First-principles data

At the r2SCAN+rVV10 level, Tl2PtBrCl3 (Amm2) shows a volume of 30.3 Å³ per atom.

According to r2SCAN+U, the vanadium tungsten oxide VWO4 (Pbcn) has a volume of 10.6 Å³ per atom.